Simulation summary

- Rh$_{2}$CaO$_{4}$ in No. 62: DFT (r2SCAN) lattice thermal conductivity along the most conductive direction at 300 K (BTE, r2SCAN) 25.54 W m⁻¹ K⁻¹, Λ$_{50}$ at 300 K (phonon BTE, r2SCAN) 43.3 nm, r2SCAN-BTE orientationally averaged lattice thermal conductivity at 300 K in the isotopically pure limit 14.33 W m⁻¹ K⁻¹, Γ$_{4ph}$/Γ$_{total}$ of heat-carrying phonons at 300 K (r2SCAN, BTE) 19 %
- Sr3Rh(CN)3 in P63/m, temperature: 300: DFT (r2SCAN) lattice thermal conductivity along the most conductive direction at 300 K (BTE, r2SCAN) 2.39 W m⁻¹ K⁻¹, κ$_{lat}$ along the lowest-conductivity axis (T = 300 K, BTE, r²SCAN) 1.40 W m⁻¹ K⁻¹, lattice thermal conductivity anisotropy ratio κ$_{max}$/κ$_{min}$ at 300 K (BTE, r2SCAN) 1.71, r2SCAN-BTE orientationally averaged lattice thermal conductivity at 300 K in the isotopically pure limit 1.73 W m⁻¹ K⁻¹, mode-averaged phonon linewidth normalized by frequency at 300 K with the r2SCAN meta-GGA 4.8 %, off-diagonal share of κ$_{lat}$ at 300 K with the r2SCAN meta-GGA 14 %
- InZn$_{2}$AgS$_{4}$ in No. 31, temperature: 300: DFT (r2SCAN) lattice thermal conductivity along the most conductive direction at 300 K (BTE, r2SCAN) 4.31 W m⁻¹ K⁻¹, r2SCAN-BTE orientationally averaged lattice thermal conductivity at 300 K in the isotopically pure limit 3.98 W m⁻¹ K⁻¹, Γ$_{4ph}$/Γ$_{total}$ of heat-carrying phonons at 300 K (r2SCAN, BTE) 24 %, Λ$_{50}$ at 300 K (phonon BTE, r2SCAN) 127.9 nm
- ZrCuTlSe$_{3}$ in No. 63, temperature: 300: DFT (r2SCAN) lattice thermal conductivity along the most conductive direction at 300 K (BTE, r2SCAN) 1.50 W m⁻¹ K⁻¹, κ$_{lat}$ along the lowest-conductivity axis (T = 300 K, BTE, r²SCAN) 0.37 W m⁻¹ K⁻¹, lattice thermal conductivity anisotropy ratio κ$_{max}$/κ$_{min}$ at 300 K (BTE, r2SCAN) 4.05, r2SCAN-BTE orientationally averaged lattice thermal conductivity at 300 K in the isotopically pure limit 1.05 W m⁻¹ K⁻¹, mode-averaged phonon linewidth normalized by frequency at 300 K with the r2SCAN meta-GGA 5.5 %, off-diagonal share of κ$_{lat}$ at 300 K with the r2SCAN meta-GGA 19 %
- Si3P2 in C2/m, temperature: 300: DFT (r2SCAN) lattice thermal conductivity along the most conductive direction at 300 K (BTE, r2SCAN) 71.29 W m⁻¹ K⁻¹, minimum over directions of the r2SCAN lattice thermal conductivity (LTC) at 300 K 26.62 W m⁻¹ K⁻¹, κ$_{L}$,max/κ$_{L}$,min (r2SCAN, 300 K) 2.7, r2SCAN-BTE orientationally averaged lattice thermal conductivity at 300 K in the isotopically pure limit 43.71 W m⁻¹ K⁻¹, mode-averaged phonon linewidth normalized by frequency at 300 K with the r2SCAN meta-GGA 0.3 %, fraction of the phonon thermal conductivity carried by interband tunneling at 300 K (r2SCAN BTE) 0.0 %
- K3NaGe4 in Cmcm, temperature: 300: DFT (r2SCAN) lattice thermal conductivity along the most conductive direction at 300 K (BTE, r2SCAN) 0.47 W m⁻¹ K⁻¹, κ$_{lat}$ along the lowest-conductivity axis (T = 300 K, BTE, r²SCAN) 0.29 W m⁻¹ K⁻¹, lattice thermal conductivity anisotropy ratio κ$_{max}$/κ$_{min}$ at 300 K (BTE, r2SCAN) 1.62, r2SCAN-BTE orientationally averaged lattice thermal conductivity at 300 K in the isotopically pure limit 0.36 W m⁻¹ K⁻¹, mode-averaged phonon linewidth normalized by frequency at 300 K with the r2SCAN meta-GGA 7.7 %, off-diagonal share of κ$_{lat}$ at 300 K with the r2SCAN meta-GGA 44 %
- LuAuO2 in R-3m, temperature: 300: DFT (r2SCAN) lattice thermal conductivity along the most conductive direction at 300 K (BTE, r2SCAN) 8.01 W m⁻¹ K⁻¹, κ$_{lat}$ along the lowest-conductivity axis (T = 300 K, BTE, r²SCAN) 6.05 W m⁻¹ K⁻¹, lattice thermal conductivity anisotropy ratio κ$_{max}$/κ$_{min}$ at 300 K (BTE, r2SCAN) 1.32, r2SCAN-BTE orientationally averaged lattice thermal conductivity at 300 K in the isotopically pure limit 7.36 W m⁻¹ K⁻¹, mean phonon Γ/ω at 300 K (r2SCAN BTE) 3.6 %, fraction of the phonon thermal conductivity carried by interband tunneling at 300 K (r2SCAN BTE) 2 %
- rhombohedral AlLaO$_{3}$ in No. 167, temperature: 300, grain: 20: DFT (r2SCAN) lattice thermal conductivity along the most conductive direction at 300 K (BTE, r2SCAN) 11.49 W m⁻¹ K⁻¹, r2SCAN-BTE orientationally averaged lattice thermal conductivity at 300 K in the isotopically pure limit 10.21 W m⁻¹ K⁻¹, Γ$_{4ph}$/Γ$_{total}$ of heat-carrying phonons at 300 K (r2SCAN, BTE) 9 %, Λ$_{50}$ at 300 K (phonon BTE, r2SCAN) 4.3 nm
- Th$_{5}$Li$_{2}$As$_{2}$O$_{8}$ in No. 139, temperature: 300: DFT (r2SCAN) lattice thermal conductivity along the most conductive direction at 300 K (BTE, r2SCAN) 10.01 W m⁻¹ K⁻¹, r2SCAN-BTE orientationally averaged lattice thermal conductivity at 300 K in the isotopically pure limit 7.87 W m⁻¹ K⁻¹, Γ$_{4ph}$/Γ$_{total}$ of heat-carrying phonons at 300 K (r2SCAN, BTE) 5 %, Λ$_{50}$ at 300 K (phonon BTE, r2SCAN) 21.2 nm
- FeWSi in No. 216, temperature: 300: DFT (r2SCAN) lattice thermal conductivity along the most conductive direction at 300 K (BTE, r2SCAN) 37.72 W m⁻¹ K⁻¹, κ$_{lat}$ along the lowest-conductivity axis (T = 300 K, BTE, r²SCAN) 37.72 W m⁻¹ K⁻¹, lattice thermal conductivity anisotropy ratio κ$_{max}$/κ$_{min}$ at 300 K (BTE, r2SCAN) 1.00, r2SCAN-BTE orientationally averaged lattice thermal conductivity at 300 K in the isotopically pure limit 38.85 W m⁻¹ K⁻¹, mean phonon Γ/ω at 300 K (r2SCAN BTE) 0.3 %, fraction of the phonon thermal conductivity carried by interband tunneling at 300 K (r2SCAN BTE) 0.0 %
- MgPo in No. 216, temperature: 300: r²SCAN+rVV10 lattice thermal conductivity along the most conductive direction at 300 K (BTE, r2SCAN) 8.35 W m⁻¹ K⁻¹, κ$_{lat}$ along the lowest-conductivity axis (T = 300 K, BTE, r²SCAN) 8.35 W m⁻¹ K⁻¹, lattice thermal conductivity anisotropy ratio κ$_{max}$/κ$_{min}$ at 300 K (BTE, r2SCAN) 1.00, r2SCAN-BTE orientationally averaged lattice thermal conductivity at 300 K in the isotopically pure limit 8.36 W m⁻¹ K⁻¹, mean phonon Γ/ω at 300 K (r2SCAN BTE) 2.1 %, Λ$_{50}$ at 300 K (phonon BTE, r2SCAN) 337.8 nm
- BaB$_{2}$S$_{4}$ in No. 97, temperature: 300: DFT (r2SCAN) lattice thermal conductivity along the most conductive direction at 300 K (BTE, r2SCAN) 20.51 W m⁻¹ K⁻¹, minimum over directions of the r2SCAN lattice thermal conductivity (LTC) at 300 K 3.11 W m⁻¹ K⁻¹, κ$_{L}$,max/κ$_{L}$,min (r2SCAN, 300 K) 6.6, r2SCAN-BTE orientationally averaged lattice thermal conductivity at 300 K in the isotopically pure limit 9.20 W m⁻¹ K⁻¹, mode-averaged phonon linewidth normalized by frequency at 300 K with the r2SCAN meta-GGA 1.6 %, fraction of the phonon thermal conductivity carried by interband tunneling at 300 K (r2SCAN BTE) 3 %